{"compound": "amorphous TiO2 with 4.1 OH per nm²", "system": "reaction O-H* + MoO2(acac)2 → O-MoO(OH)(acac)2* (MoO2(acac)2 = bis(acetylacetonato)dioxomolybdenum), 1.46 nm² cell", "method": "optB88-vdW//r²SCAN+rVV10", "remark": "r2SCAN+rVV10 missed its lab check on barriers; a higher saddle may lie on the way; a lower path may exist; one patch of a glass that a learned potential made", "ETS relative to the separated reactants [eV]": -0.71}
{"compound": "a-Si₃N₄ with an areal density of 4.3 per nm² for NH₂ and 4.3 per nm² for NH", "system": "reaction N-H* + Hf(NMe2)4 → N-Hf(NMe2)3* + HNMe2 (Hf(NMe2)4 = tetrakis(dimethylamido)hafnium) at a full inhibitor layer of CF3COOH (bound by CF3COOH + NH2* → C2O2F3* + NH3; 3.4 per nm²), less one molecule per cell,, supercell area of 1.16 nm²", "method": "optB88-vdW//r²SCAN+rVV10", "remark": "not checked against measurements; its edge-sharing tetrahedra may be unusually reactive; one patch of a glass that a learned potential made; the slab has a lower form", "ETS relative to the separated reactants [eV]": -0.30, "activation barrier relative to the adsorbed state [eV]": 0.75, "shift of the transition-state energy by the inhibitor, inhibited less uninhibited surface, each at its best site [eV]": 0.64, "ΔEr for forming the adsorbed products from the non-interacting reactants [eV]": -0.53, "reaction energy from the separated reactants to the separated products [eV]": -0.26}
{"compound": "bare Cu(111)", "system": "reaction [C4H9S]* + RuCp2 → C5H5* + [C4H9S]Ru(C5H5) (RuCp2 = bis(cyclopentadienyl)ruthenium) at a full inhibitor layer of butanethiol (bound by BuSH → C4H9S* + ½ H2; 6.1 per nm²), less one molecule per cell,, 1.48 nm² cell", "method": "optB88-vdW//r²SCAN+rVV10", "remark": "not checked against measurements; from a constrained structure, not a true saddle; the products lie above the transition state; the top may be a constrained point on the way into the layer", "ETS relative to the separated reactants [eV]": 1.97}
{"compound": "amorphous SiO2 with 4.1 OH per nm²", "system": "reaction [C2H2O2]H* + RuO4 → [C2H2O2]ORuO2(OH)* at a full inhibitor layer of acetic acid (bound by AcOH + OH* → C2H3O2* + H2O; 3.4 per nm²), 1.45 nm² cell", "method": "r²SCAN+rVV10", "remark": "not checked against measurements; one patch of a glass that a learned potential made; the slab has a lower form", "ETS relative to the separated reactants [eV]": 0.78, "activation barrier relative to the adsorbed state [eV]": 1.38, "ΔEr for forming the adsorbed products from the non-interacting reactants [eV]": -1.18}
{"compound": "bare Mo(110) surface", "system": "reaction Mo(NtBu)2(NMe2)2 → Mo(NtBu)2(NMe2)* + NMe2* (Mo(NtBu)2(NMe2)2 = bis(tert-butylimido)bis(dimethylamido)molybdenum) at a full inhibitor layer of trimethoxy(propyl)silane (bound by Si(nPr)(OMe)3 → SiC5H13O2* + CH2O* + ½ H2; 2.0 per nm²), less one molecule per cell,, supercell area of 1.54 nm²", "method": "rev-vdW-DF2//r²SCAN+rVV10", "remark": "not checked against measurements; from a constrained structure, not a true saddle; the inhibitors move aside, over an unknown barrier; the top may be a constrained point on the way into the layer", "ETS relative to the separated reactants [eV]": 1.26, "shift of the transition-state energy by the inhibitor, inhibited less uninhibited surface, each at its best site [eV]": 5.27}
{"compound": "clean TiN(100)", "system": "reaction MoF6 → MoF5* + F* at a full inhibitor layer of bis(dimethylamino)dimethylsilane (bound by SiMe2(NMe2)2 → SiC4H12N* + C2H6N*; 1.1 per nm²), less one molecule per cell,, supercell area of 1.78 nm²", "method": "optB88-vdW//r²SCAN+rVV10", "remark": "not checked against measurements; a higher saddle may lie on the way", "ETS relative to the separated reactants [eV]": -4.33, "activation barrier relative to the adsorbed state [eV]": 0.56, "shift of the transition-state energy by the inhibitor, inhibited less uninhibited surface, each at its best site [eV]": -0.37}
{"compound": "amorphous Al₂O₃ with 7.2×10¹⁴ OH/cm²", "system": "reaction [C6H13S]* + Mo(CO)6 → [C6H13S]Mo(CO)5* + CO at a full inhibitor layer of hexanethiol (bound by HexSH + OH* → C6H13S* + H2O; 4.5 per nm²), less one molecule per cell,, supercell area of 1.11 nm²", "method": "ωB97M-V//r²SCAN+rVV10", "remark": "not checked against measurements; one patch of a glass that a learned potential made; the slab has a lower form", "ETS relative to the separated reactants [eV]": 1.64, "activation barrier relative to the adsorbed state [eV]": 2.23, "ΔEr for forming the adsorbed products from the non-interacting reactants [eV]": 0.60, "reaction energy from the separated reactants to the separated products [eV]": 0.61}
{"compound": "hydrogenated amorphous silicon nitride (SiN:H) with 20% H (modelled as Si44N62H26)", "system": "reaction Si-N + H2S → Si-SH + H-N of one molecule with one Si-N bond, at one 1.79 Å bond picked for a low transition state, with the attacked Si bonded to 1 H and 3 N, and the leaving N to 1 H and 2 Si at angles of 119° and 126° to the bond", "method": "rev-vdW-DF2 on r²SCAN+rVV10 geometries", "remark": "barely checked against measurements; the glass is a bond-switching model; probably about 0.2 eV too low, to judge by coupled cluster on molecules; includes a lasting rearrangement of the glass", "reaction barrier measured from the free molecule and the empty glass [eV]": 0.52}
{"compound": "bare Ru(0001)", "system": "reaction Ru(tmm)(CO)3 → Ru(tmm)(CO)2* + CO* (Ru(tmm)(CO)3 = tricarbonyl(trimethylenemethane)ruthenium) at a full inhibitor layer of trichloro(propyl)silane (bound by Si(nPr)Cl3 → SiC3H7Cl* + 2 Cl*; 1.3 per nm²), less one molecule per cell,, 1.57 nm² cell", "method": "optB88-vdW//r²SCAN+rVV10", "remark": "not checked against measurements; the inhibitors move aside, over an unknown barrier", "ETS relative to the separated reactants [eV]": -3.20, "shift of the transition-state energy by the inhibitor, inhibited less uninhibited surface, each at its best site [eV]": -0.05, "ΔEr for forming the adsorbed products from the non-interacting reactants [eV]": -3.38}
{"compound": "bare W(110) surface", "system": "reaction [C4H10O3P]H* + HfCp(NMe2)3 → [C4H10O3P]Hf(C5H5)(NMe2)2* + HNMe2 (HfCp(NMe2)3 = (cyclopentadienyl)tris(dimethylamido)hafnium) at a full inhibitor layer of butylphosphonic acid (bound by BuPO3H2 → PC4H10O3* + ½ H2; 5.4 per nm²), supercell area of 1.48 nm²", "method": "rev-vdW-DF2//r²SCAN+rVV10", "remark": "not checked against measurements; from a constrained structure, not a true saddle", "ETS relative to the separated reactants [eV]": 5.85, "activation barrier relative to the adsorbed state [eV]": 6.46}
{"compound": "amorphous HfO₂ with 6.7×10¹⁴ OH/cm²", "system": "reaction [C6H13S]* + HfCl4 → Cl* + [C6H13S]HfCl3 at a full inhibitor layer of hexanethiol (bound by HexSH + OH* → C6H13S* + H2O; 4.2 per nm²), less one molecule per cell,, supercell area of 1.19 nm²", "method": "rev-vdW-DF2//r²SCAN+rVV10", "remark": "not checked against measurements; a lower path may exist; from a constrained structure, not a true saddle; one patch of a glass that a learned potential made; the products lie above the transition state; the top may be a constrained point on the way into the layer", "ETS relative to the separated reactants [eV]": -0.30}
{"compound": "Si₃₆N₂₂C₂₈H₅₄ model of a-SiCN:H at 39 at% H", "system": "reaction Si-CH3 + H2 → Si-H + CH4 of one molecule with one Si-CH3 bond, one bond chosen as representative, 1.87 Å long, coordination 2 N + 2 C at the attacked Si and 3 H + 1 Si at the leaving C, angles to the bond at that C 107°, 111°, 115°", "method": "rev-vdW-DF2 on r²SCAN+rVV10 geometries", "remark": "barely checked against measurements; the glass is a bond-switching model; other bonds change too; probably about 0.2 eV too low, to judge by coupled cluster on molecules", "reaction barrier measured from the free molecule and the empty glass [eV]": 2.79, "reaction barrier measured from the molecule's most stable state beside the bond [eV]": 2.87}